First-principles data

Compound, Space group, System, Theory, Remark, Result, measured
Au₅Pd, "P4/mmm, tetragonal", -, SOGGA, -, density of states within about 0.2 eV of the Fermi energy 0.335 states/eV per atom, -
CuPt-ordered In₀.₅Al₀.₅P, -, -, PBEsol+D3(BJ), -, volume per atom 23 Å³ per atom, -
Y3Pt2NiGa3, P-62m, -, PBEsol+DMFT, -, theoretical bandgap 0.0 eV, -
Si₂CN₄, "Aea2, orthorhombic", +2.4% uniaxial strain along [100], GFN1-xTB (tight binding), -, lowest zone-center optical phonon frequency (negative if imaginary) 126.7 cm-1, -
Si2CGe, Fmm2, -1.6% uniaxial strain along [001], GFN1-xTB (tight binding), -, lowest zone-center optical phonon frequency (negative if imaginary) 132.3 cm-1, -
TiTa₂Mo, "Immm, orthorhombic", -, SOGGA, -, density of states within about 0.4 eV of the Fermi energy 1.168 states/eV per atom, -
ordered In₀.₅Ga₀.₅N, "I4̄2d, tetragonal", -0.5% biaxial strain in the (001) plane, CHGNet 0.3.0 (machine-learned potential), -, ΔE vs. the undeformed cell 0.326 meV atom⁻¹; ⟨σ_∥⟩ (tension positive) -0.665 GPa, -
Ge₄As₇N, "R3, rhombohedral", on the lattice of Si4As7N, r2SCAN+rVV10, -, density of states within about 0.4 eV of the Fermi energy 0.222 states/eV per atom, -
TaPd3Si2, P4/mmm, -, hybrid DFT (HSE06), -, theoretical bandgap 0.0 eV, -
MgHf₃C, "Pm3̄m, cubic", on the lattice of MgTi3C, hybrid DFT (HSE06), -, theoretical bandgap 0.0 eV, -
LiZrIrSi, F-43m, -, DFT (PBEsol), -, lowest zone-center optical phonon frequency (negative if imaginary) 193.7 cm-1; average κ_L at 300 K 9.636 W m⁻¹ K⁻¹; average lattice thermal conductivity of the isotopically pure crystal at 300 K 9.844 W m⁻¹ K⁻¹, -
Mg2CdSe3, Cmc21, -, DFT (PBEsol), -, heat of formation -1.0 eV/atom, -
Ti₂Sn, "P6₃/mmc, hexagonal", at 4 GPa, DFT (r2SCAN), without LO-TO splitting, ω_max(Γ) 300 cm-1, -
zinc blende BeO, -, -1% biaxial strain in the (110) plane, HSE06+BSE, -, electron–hole binding energy of the lowest direct excitonic state 0.633 eV; E_opt (first bright exciton) 8.961 eV; refractive index at λ = 589 nm from the Bethe–Salpeter equation 1.820, "unstrained BeO (phase not stated): refractive index = 1.73 (at 589 nm, single value); unstrained BeO (wurtzite, P63mc): exciton binding energy = 175 meV"
MgSbO₂F, "P2₁/m, monoclinic", "+2% uniaxial strain along [001], other dimensions held", rVV10, -, ΔE vs. the undeformed cell 2.190 meV atom⁻¹; uniaxial tensile stress (negative in compression) 2.463 GPa, -
FePt₄, "I4/m, tetragonal", -, DFT (r2SCAN), -, volume per atom 15 Å³ per atom, -
ordered Ba₀.₅Sr₀.₅Ga₂, "F4̄3m, cubic", -, hybrid DFT (HSE06), -, lowest zone-center optical phonon frequency (negative if imaginary) 71.65 cm-1, -
Ba₃Ti₂S₆, "I4/mmm, tetragonal", +0.5% biaxial strain in the (001) plane, rev-vdW-DF2, -, density of states within about 0.4 eV of the Fermi energy 0.638 states/eV per atom; spin polarisation in the vicinity of the Fermi level 13.08 %; maximum site-projected spin moment 0.165 μ_B, -
TlPdF₃, "Pm3̄m, cubic", -, PBEsol+DMFT, -, theoretical bandgap 3.2 eV, -
ScZr₃Al₂, "P4̄m2, tetragonal", on the lattice of ScZr3Sn2, revTPSS, -, theoretical bandgap 0.0 eV, -
SnTe, "R3̄m, rhombohedral", -0.75% biaxial strain in the (0001) plane, HISS, -, theoretical bandgap 0.0 eV, "unstrained SnTe (phase not stated): band gap = 0.3 eV (4.2 K, direct, band order inverted at L)"
BaLaPt₂Bi₂, "P3̄m1, trigonal", on the lattice of BaLaNi2Bi2, SevenNet-0 (machine-learned potential), without LO-TO splitting, ω_max(Γ) 146 cm-1, -
SnGe₆C, "P3m1, trigonal", -, MACE-MPA-0 (machine-learned potential), -, lowest zone-center optical phonon frequency (negative if imaginary) 37.77 cm-1, -
RbClF₆, "R3̄m, rhombohedral", -, optB88-vdW, -, lowest zone-center optical phonon frequency (negative if imaginary) 32.17 cm-1, -
HfMoInN, "P3̄m1, trigonal", -, MACE-MPA-0 (machine-learned potential), -, heat of formation -0.5 eV/atom, -
MgLa₂Y, "P4mm, tetragonal", -, DFT-LDA, -, volume per atom 29 Å³ per atom, -
NaLi3Cl2I2, C2, -, LDA+SOC, doubtful: it includes the strain energy of another functional's geometry, heat of formation -1.7 eV/atom, -
HfScAu₈Zn₂, "P1̄, triclinic", at 4.5 GPa, HSE12s, -, density of states within about 0.4 eV of the Fermi energy 0.281 states/eV per atom, -
Sr₂NbSnO₆, "I4/m, tetragonal", -, DFT (PBEsol), -, lowest zone-center optical phonon frequency (negative if imaginary) -105.6 cm-1, -
HgTlAlSeTe₃, "P1, triclinic", -, hybrid DFT (HSE06), -, volume per atom 33 Å³ per atom, -
vacancy-ordered double perovskite Cs₂SnCl₆, -, -, DD-r2SCANH, -, theoretical E_g (direct) 5.830 eV, band gap = 3.9 eV (vacancy-ordered double perovskite)
CuNiSn, "P4/nmm, tetragonal", -, MACE-MPA-0 (machine-learned potential), -, heat of formation -0.1 eV/atom, -